Task: estimate the the study of a defect (r²SCAN+rVV10, against HSE06's band edges) result for Ge_Sb in Ga4SnSb2Se [I-42m].
Answer: defect formation energy E_f (E_F at midgap, most favorable chemical potentials) 0.01 eV

Task: estimate the the study of a defect (r²SCAN, against HSE06's band edges) result for Zn_i in PtSi64 [R-3m].
Answer: defect formation energy E_f (E_F at midgap, most favorable chemical potentials) 2.44 eV and midgap interstitial formation energy E_form relative to the elemental phase 2.03 eV

Task: estimate the the study of a defect (r²SCAN+rVV10, against HSE06's band edges) result for Cu_i in Cs2In2Sb3 [P2_1/c].
Answer: defect formation energy E_f (E_F at midgap, most favorable chemical potentials) 0.97 eV and midgap interstitial formation energy E_form relative to the elemental phase 0.97 eV

Task: estimate the the study of a defect (r²SCAN+rVV10, against HSE06's band edges, with one trapped carrier's self-interaction removed) result for Cd_As in anorpiment (arsenious sulfide) [P-1].
Answer: defect formation energy E_f (E_F at midgap, most favorable chemical potentials) 1.11 eV

Q: What does the study of a defect (r²SCAN, against HSE06's band edges, with one trapped carrier's self-interaction removed) give for Li_Mg in MgZrO3 (magnesium zirconium trioxide) [R3c]?
A: The defect formation energy E_f (E_F at midgap, most favorable chemical potentials) is -0.30 eV.

Q: What does the study of a defect (r²SCAN+rVV10, against HSE06's band edges) give for Zn_i in AgCu3In4Te8 [P1]?
A: The defect formation energy E_f (E_F at midgap, most favorable chemical potentials) is 2.21 eV and the midgap interstitial formation energy E_form relative to the elemental phase is 1.51 eV.

Task: estimate the the study of a defect (r²SCAN, against HSE06's band edges) result for C_i in SnTaO3 [C2].
Answer: defect formation energy E_f (E_F at midgap, most favorable chemical potentials) 1.84 eV and midgap interstitial formation energy E_form relative to the elemental phase 1.84 eV

Q: What does the study of a defect (r²SCAN, against HSE06's band edges) give for N_O in MgO (magnesium monoxide)?
A: The defect formation energy E_f (E_F at midgap, most favorable chemical potentials) is 1.19 eV.

Task: estimate the the study of a defect (r²SCAN, against HSE06's band edges, with one trapped carrier's self-interaction removed) result for Cu_i in MgHgZn2S4 [I-42m].
Answer: defect formation energy E_f (E_F at midgap, most favorable chemical potentials) 0.79 eV and midgap interstitial formation energy E_form relative to the elemental phase 0.66 eV

Q: What does the study of a defect (r²SCAN+rVV10, against HSE06's band edges) give for Zn_Ga in AgMg2GaTe4 [I-42m]?
A: The defect formation energy E_f (E_F at midgap, most favorable chemical potentials) is 0.16 eV.

Task: estimate the the study of a defect (r²SCAN, against HSE06's band edges) result for Zr_Bi in Bi2O2S (bismuth oxysulphide) [Pnnm].
Answer: defect formation energy E_f (E_F at midgap, most favorable chemical potentials) 0.96 eV

Task: estimate the the study of a defect (r²SCAN, against HSE06's band edges) result for Na_Ga in ZnGaAsS [R3m].
Answer: defect formation energy E_f (E_F at midgap, most favorable chemical potentials) 2.38 eV

Q: What does the study of a defect (r²SCAN+rVV10, against HSE06's band edges, with one trapped carrier's self-interaction removed) give for Tl_Mg in MgCdSe2 [P-4m2]?
A: The defect formation energy E_f (E_F at midgap, most favorable chemical potentials) is 0.32 eV.

Task: estimate the the study of a defect (r²SCAN+rVV10, against HSE06's band edges, with one trapped carrier's self-interaction removed) result for P_Te in B3 magnesium telluride.
Answer: defect formation energy E_f (E_F at midgap, most favorable chemical potentials) 0.71 eV

Task: estimate the the study of a defect (r²SCAN+rVV10, against HSE06's band edges) result for H_i in Cu2MgGeSe4 [I-4].
Answer: defect formation energy E_f (E_F at midgap, most favorable chemical potentials) 1.68 eV

Q: What does the study of a defect (r²SCAN, against HSE06's band edges, with one trapped carrier's self-interaction removed) give for Be_i in In2WO6 [P2_12_12_1]?
A: The defect formation energy E_f (E_F at midgap, most favorable chemical potentials) is -0.56 eV and the midgap interstitial formation energy E_form relative to the elemental phase is -4.22 eV.